Computed values

MS-PBEl run on InAl5 in P4/mmm, No. 123, germanium-for-aluminum substitution (GeAl) (site 1 of 3), 1 of 20 replaced finished: energy of substitution = 0.14 eV
SevenNet-l3i5 (machine-learned potential) run on CuZnF5 in C2/c, No. 15, oxygen-for-fluorine substitution (OF) (site 1 of 3), 1 of 20 replaced (remark: not the ground state) finished: energy of substitution = 2.58 eV
SevenNet-l3i5 (machine-learned potential) run on CdI2-type HfTe2, aluminum-for-hafnium substitution (AlHf), 1 of 9 replaced (remark: doubtful: it includes the strain energy of another functional's geometry) finished: energy of substitution = 1.47 eV
rVV10 run on InSiTe3 in P-31m, No. 162, cadmium-for-silicon substitution (CdSi), 1 of 6 replaced (remark: doubtful) finished: energy of substitution = 1.06 eV
BEEF-vdW run on NbVO5 in Pnma, No. 62, magnesium-for-vanadium substitution (Mg_{V}), 1 of 4 replaced (remark: doubtful: it includes the strain energy of another functional's geometry) finished: energy of substitution = 6.40 eV
r²SCAN+rVV10 run on ZrGe2Si3N8 in Imm2, No. 44, oxygen-for-nitrogen substitution (ON) (next to 1 Ge and 3 Si), 1 of 16 replaced (remark: doubtful: it includes the strain energy of another functional's geometry) finished: energy of substitution = -0.86 eV
DFT-HSE06 run on Cd3ZnSSe3 in Pm, No. 6, indium-for-cadmium substitution (InCd) (site 1 of 3), 1 of 12 replaced (remark: doubtful: it includes the strain energy of another functional's geometry) finished: energy of substitution = 1.20 eV
DFT-PBEsol run on VMoO5 in P4/n, No. 85, lanthanum-for-molybdenum substitution (La_{Mo}), 1 of 4 replaced finished: energy of substitution = -2.96 eV